First-principles data

At the transition-state theory on optB88-vdW//r2SCAN+rVV10 level, the reaction MoF6 → MoF5* + F* on bare Cu(111) (0.88 nm² cell, gas at 10 Pa) (remark: r2SCAN+rVV10 missed its lab check on sticking probabilities) shows a Arrhenius activation energy of the reaction from the adsorbed state (250 °C) of 1.19 eV, a log10 of the rate constant of the reaction from the adsorbed state in s⁻¹ (250 °C) of 0.6, a log10 of the reverse rate constant in s⁻¹ (250 °C) of 10.7 and a log10 of the forward rate per site in s⁻¹, ignoring the reverse reaction (250 °C) of -1.5. At the transition-state theory on rev-vdW-DF2//r2SCAN+rVV10 level, the reaction O-H* + AlMe3 → O-AlMe2* + CH4 (AlMe3 = trimethylaluminium) on methyl-functionalized amorphous SiO2 (model of SiOCH) with 2.8 Si-CH3/nm² and 1.4 OH/nm² (at a gas pressure of 10 Pa, in a 1.45 nm² simulation cell) (remark: this method missed its lab check on sticking probabilities; one patch of a glass that a learned potential made; the slab may have a lower form) shows a Arrhenius activation energy of the reaction from the adsorbed state (250 °C) of 0.26 eV, a log10 of the rate constant of the reaction from the adsorbed state in s⁻¹ (250 °C) of 10.2, a log10 of the reverse rate constant in s⁻¹ (250 °C) of -4.1 and a log10 of the reaction probability per collision (250 °C) of -0.6. At the transition-state theory on HSE06-D3(BJ)//r2SCAN+rVV10 level, the reaction [C2H5S]* + Mo(CO)6 → [C2H5S]Mo(CO)5* + CO at a full inhibitor layer of ethanethiol (bound by EtSH + OH* → C2H5S* + H2O; 4.5 per nm²), less one molecule per cell, on amorphous Al2O3 with 7.2 OH per nm² (1.11 nm² cell, gas at 10 Pa) (remark: not checked against measurements; one patch of a glass that a learned potential made; the slab has a lower form; with estimated vibrations) shows a Arrhenius activation energy of the reaction from the adsorbed state (250 °C) of 1.30 eV, a log10 of the rate constant of the reaction from the adsorbed state in s⁻¹ (250 °C) of 0.1, a log10 of the reverse rate constant in s⁻¹ (250 °C) of 5.7 and a log10 of the reaction probability per collision (250 °C) of -10.2. According to transition-state theory on ωB97M-V//r2SCAN+rVV10, the reaction [C2H2N3]* + Mo(CO)6 → [C2H2N3]Mo(CO)5* + CO at a full inhibitor layer of 1,2,4-triazole (bound by triazole + NH2* → C2H2N3* + NH3; 3.4 per nm²) on amorphous Si3N4 with 4.3 NH2 and 4.3 NH per nm² (1.16 nm² cell, gas at 10 Pa) (remark: not checked against measurements; its edge-sharing tetrahedra may be unusually reactive; one patch of a glass that a learned potential made; the slab has a lower form; with estimated vibrations) has a Arrhenius activation energy of the reaction from the adsorbed state (250 °C) of 1.26 eV, a log10 of the rate constant of the reaction from the adsorbed state in s⁻¹ (250 °C) of 0.8, a log10 of the reverse rate constant in s⁻¹ (250 °C) of 5.6 and a log10 of the reaction probability per collision (250 °C) of -9.4. According to transition-state theory on r2SCAN+rVV10, the reaction Mo(cht)(CO)3 → Mo(cht)(CO)2* + CO* (Mo(cht)(CO)3 = tricarbonyl(cycloheptatriene)molybdenum) at a full inhibitor layer of bis(dimethylamino)dimethylsilane (bound by SiMe2(NMe2)2 → SiC4H12N* + C2H6N*; 1.3 per nm²) on bare W(110) (1.48 nm² cell, gas at 10 Pa) (remark: not checked against measurements; from a constrained structure, not a true saddle; the inhibitors move aside, over an unknown barrier; the rate leaves out the wait in a deeper state, so may be far too fast; the top may be a constrained point on the way into the layer; with estimated vibrations) has a Arrhenius activation energy of the reaction from the adsorbed state (250 °C) of 1.17 eV, a log10 of the prefactor of the reaction from the adsorbed state in s⁻¹ (250 °C) of 9.3, a log10 of the rate constant of the reaction from the adsorbed state in s⁻¹ (250 °C) of -2.0 and a log10 of the reaction probability per collision (250 °C) of -15.0. At the transition-state theory on HSE06-D3(BJ)//r2SCAN+rVV10 level, the reaction [C4H9O3P]H* + Ru(EtCp)2 → [C4H9O3P]Ru(EtCp)* + EtCpH (Ru(EtCp)2 = bis(ethylcyclopentadienyl)ruthenium) at a full inhibitor layer of butylphosphonic acid (bound by BuPO3H2 + H* → PC4H10O3* + H2; 5.1 per nm²), less one molecule per cell, on Si(100)-2×1:H, with a single H on every dimer atom (at a gas pressure of 10 Pa, in a 1.18 nm² simulation cell) (remark: not checked against measurements; a higher saddle may lie on the way; with estimated vibrations) shows a Arrhenius activation energy of the reaction from the adsorbed state (250 °C) of 4.35 eV, a log10 of the rate constant of the reaction from the adsorbed state in s⁻¹ (250 °C) of -30.8, a log10 of the reverse rate constant in s⁻¹ (250 °C) of -1.2 and a log10 of the reaction probability per collision (250 °C) of -43.0. According to transition-state theory on rev-vdW-DF2//r2SCAN+rVV10, the reaction SiH2(NEt2)2 → C8H21N2Si* + H* (by C-H scission; SiH2(NEt2)2 = bis(diethylamino)silane) at a full inhibitor layer of (dimethylamino)trimethylsilane (bound by SiMe3(NMe2) → SiC5H14N* + ½ H2; 1.9 per nm²) on clean (0001) facet of Ru (at a gas pressure of 10 Pa, in a 1.57 nm² simulation cell) (remark: not checked against measurements; an unconfirmed saddle; the inhibitors move aside, over an unknown barrier; with estimated vibrations) has a Arrhenius activation energy of the reaction from the adsorbed state (250 °C) of 0.72 eV, a log10 of the rate constant of the reaction from the adsorbed state in s⁻¹ (250 °C) of 4.5, a log10 of the reverse rate constant in s⁻¹ (250 °C) of 6.8 and a log10 of the reaction probability per collision (250 °C) of -11.0. At the transition-state theory on r2SCAN+rVV10 level, the reaction O-H* + MoO2Br2 → O-MoO2Br* + HBr on a-TiO2 (4.1 OH/nm²) (at a gas pressure of 10 Pa, in a 1.46 nm² simulation cell) (remark: this method missed its lab check on sticking probabilities; a higher saddle may lie on the way; a lower path may exist; one patch of a glass that a learned potential made) shows a Arrhenius activation energy of the reaction from the adsorbed state (250 °C) of 0.45 eV, a log10 of the prefactor of the reaction from the adsorbed state in s⁻¹ (250 °C) of 13.3, a log10 of the rate constant of the reaction from the adsorbed state in s⁻¹ (250 °C) of 8.9, a log10 of the reverse rate constant in s⁻¹ (250 °C) of 11.1 and a log10 of the reaction probability per collision (250 °C) of 0.0. According to transition-state theory on ωB97M-V//r2SCAN+rVV10, the reaction O-H* + Hf(NMe2)4 → O-Hf(NMe2)3* + HNMe2 (Hf(NMe2)4 = tetrakis(dimethylamido)hafnium) at a full inhibitor layer of aniline (bound by aniline + OH* → C6H6N* + H2O; 3.9 per nm²), less one molecule per cell, on a-Ta2O5 (4.7 OH/nm²) (at a gas pressure of 10 Pa, in a 1.27 nm² simulation cell) (remark: not checked against measurements; from a constrained structure, not a true saddle; one patch of a glass that a learned potential made; the slab has a lower form; the top may be a constrained point on the way into the layer; with estimated vibrations) has a Arrhenius activation energy of the reaction from the adsorbed state (250 °C) of 0.22 eV, a log10 of the rate constant of the reaction from the adsorbed state in s⁻¹ (250 °C) of 6.4, a log10 of the reverse rate constant in s⁻¹ (250 °C) of 0.5 and a log10 of the reaction probability per collision (250 °C) of -5.4. According to transition-state theory on r2SCAN+rVV10, the reaction [C2H5S]* + MoCl5 → Cl* + [C2H5S]MoCl4 at a full inhibitor layer of ethanethiol (bound by EtSH → C2H5S* + ½ H2; 5.9 per nm²) on clean (110) facet of Mo (at a gas pressure of 10 Pa, in a 1.54 nm² simulation cell) (remark: not checked against measurements; each molecule is taken to wait as the bound ion; from a constrained structure, not a true saddle; the adsorbed precursor is ionized, so this holds only at about one per cell; the products lie above the transition state; the top may be a constrained point on the way into the layer; with estimated vibrations) has a Arrhenius activation energy of the reaction from the adsorbed state (400 °C) of 1.67 eV, a log10 of the prefactor of the reaction from the adsorbed state in s⁻¹ (400 °C) of 12.4 and a log10 of the rate constant of the reaction from the adsorbed state in s⁻¹ (400 °C) of -0.2. At the transition-state theory on optB88-vdW//r2SCAN+rVV10 level, the reaction Ru(EtCp)2 → C14H17Ru* + H* (by C-H scission, on the surface's metal atoms; Ru(EtCp)2 = bis(ethylcyclopentadienyl)ruthenium) at a full inhibitor layer of 1,2,4-triazole (bound by triazole → C2H2N3* + ½ H2; 5.6 per nm²) on bare TiN(100) (1.78 nm² cell, gas at 10 Pa) (remark: not checked against measurements; from a constrained structure, not a true saddle; with estimated vibrations) shows a Arrhenius activation energy of the reaction from the adsorbed state (250 °C) of 3.61 eV, a log10 of the rate constant of the reaction from the adsorbed state in s⁻¹ (250 °C) of -21.3 and a log10 of the reaction probability per collision (250 °C) of -29.1. According to transition-state theory on optB88-vdW//r2SCAN+rVV10, the reaction Ru(tmm)(CO)3 → Ru(tmm)(CO)2* + CO (Ru(tmm)(CO)3 = tricarbonyl(trimethylenemethane)ruthenium) at a full inhibitor layer of acetic acid (bound by AcOH + OH* → C2H3O2* + H2O; 3.4 per nm²) on a-WO3 surface (4.1 OH nm⁻²) representing the native oxide of tungsten (at a gas pressure of 10 Pa, in a 1.46 nm² simulation cell) (remark: not checked against measurements; from a constrained structure, not a true saddle; one patch of a glass that a learned potential made; with estimated vibrations) has a Arrhenius activation energy of the reaction from the adsorbed state (250 °C) of 1.48 eV, a log10 of the rate constant of the reaction from the adsorbed state in s⁻¹ (250 °C) of -1.2, a log10 of the reverse rate constant in s⁻¹ (250 °C) of 9.1 and a log10 of the reaction probability per collision (250 °C) of -11.6.